| compound | case | theory | remark | core-level Ta 4f7/2 binding energy (from the Fermi level, calibrated to one measured line) [eV] | core-level Ta 4f7/2 binding-energy shift (relative to the substrate's own line) [eV] |
|---|---|---|---|---|---|
| bare Ta(110) | surface Ta atom (bonded to 10 Ta, and to O of the adsorbate; 0.2 Å above the adsorbate-free surface's top heavy atom; one of 2 alike) beside intact adsorbed acetylacetone (enol), coverage 0.81 per nm² | PBEsol ΔSCF on r2SCAN+rVV10 geometries | its lab check passed, but had no case like this | 22.24 | 0.68 |